compound, space group, case, theory, remark, σ_shear [GPa]
Ba₂CuInO₃S, P4/nmm, [110]–[001] shear strain: +4.5%, SCAN+rVV10, -, 2.064
HfTiSSe2Te, Pm, +6.75% shear strain between [001] and [010], rev-vdW-DF2, -, 2.670
AlRu₇, Fm3̄m, [110]–[001] shear strain: +4.5%, N12, -, 7.964
Ti3Al, P63/mmc, +1.8% shear strain between [1-100] and [0001], HSE06 hybrid DFT, "doubtful: the k-mesh, or the interpolation on it, may be too coarse", 1.323
C2H4S2, Pna21, +1.5% shear strain between [010] and [100], HSE06+D3, -, 0.023
LiNb₁₃O₃₃, C2/m, [100]–[010] shear strain: +2.25%, r2SCAN+D3(BJ), -, 0.394
monoclinic O₃W, P2₁/c, [010]–[001] shear strain: +1.5%, MACE-MPA-0 (machine-learned potential), -, 0.692
magnetite (Fe₃O₄), Fd3̄m, [110]–[001] shear strain: +1.5%, r2SCAN meta-GGA, "doubtful: the cells may differ in a second way, such as a distortion that only some of them made, so their differences needn't come from the stated change", -0.234
C₂₂H₁₂S₂, P2₁, [010]–[100] shear strain: +4.5%, r2SCAN+D3(BJ), -, 0.339